First-principles data

- Al₄Ga₂PN₅ [C2, no. 5]: PBEsol (remark: doubtful: the cell and its end members may not have kept one structure) mixing energy relative to Al₂GaP₃ and Al₂GaN₃ in the Immm structure 220.2 meV per atom